Simulation summary

Crystal, System, Method, Remark, Result
amorphous HfO2 surface with an OH density of 6.7 nm⁻², "reaction SiH3(nBu) → SiH2(nBu)* + H* (with one of the surface's OH pulled off it and onto the Si in the product's settled form, so that the unit has no bond to the surface; SiH3(nBu) = butylsilane), 1.19 nm² cell, gas at 10 Pa", transition-state theory on optB88-vdW//r²SCAN+rVV10, r2SCAN+rVV10 missed its lab check on sticking probabilities; one patch of a glass that a learned potential made; with estimated vibrations, base-10 logarithm of the unimolecular rate constant from the adsorbed state in s⁻¹ at 250 °C 1.0
clean (100) surface of TiN, "inhibitor layer of benzaldehyde (bound by benzaldehyde → benzaldehyde*), 1.78 nm² cell, 0.6 molecules per nm²", r²SCAN+rVV10, -, E_vac − EF 3.17 eV